CdMnS2 (R3m), (11-20) surface, 6.1 Å film by DFT (PBE) (remark: not the ground state) => electron affinity χ 4.40 eV
AsSb3STe2Se3 (Cm), Ge substituting for Sb (next to 2 S, 2 Se and 1 Te), 1 in 9 by DFT (r2SCAN) (remark: doubtful: it includes the strain energy of another functional's geometry) => ΔE_sub 0.50 eV
Fe2PtPd (110) (Pmmm), 8.7 Å thick film by DFT (PBEsol) (remark: doubtful: differences from other cells or methods may come from unequal k-meshes, smearings or other settings) => largest local spin magnetic moment μ_spin 3.066 μ_B
RhCoAl2 (P4/mmm) by DFT (PBEsol) => density of states within about 0.4 eV of the Fermi energy 0.372 states/eV per atom, spin polarization around the Fermi energy 10.62 %, largest local spin magnetic moment μ_spin 0.223 μ_B
V5Si3 (P63/mcm), neutral Si vacancy, 32-atom cell by DFT (PBE) => density of states within about 0.4 eV of the Fermi energy 0.912 states/eV per atom
Cd2Hg2Zn4P4Br3Cl (Fmm2) by DFT (PBEsol) => calculated E_gap 1.21 eV
ZrSi2N4 (P21/m) by rev-vdW-DF2 (remark: doubtful) => hole effective mass (harmonic mean over directions) 1.508 m0
YB4 (P4/mbm), neutral vacancy on the yttrium sublattice, 40-site supercell by DFT (r2SCAN) => density of states within about 0.4 eV of the Fermi energy 0.128 states/eV per atom
ScInN2 (Cm) by DFT (r2SCAN) => hole effective mass (harmonic mean over directions) 0.765 m0
GaSe (P-6m2), freestanding sheet, 1L by revPBE+D3(BJ) => electron affinity χ 3.66 eV; vs measured: GaSe (phase not stated): electron affinity 3.35 eV
lonsdaleite-type Sn (0001), hydrogen-terminated film, 7.7 Å thick by r²SCAN+D3(BJ) => electron affinity χ 4.51 eV
TaWN2 (P3m1), (11-20) surface, 6.1 Å film by DFT (PBEsol) => surface energy σ 1.47 J m⁻²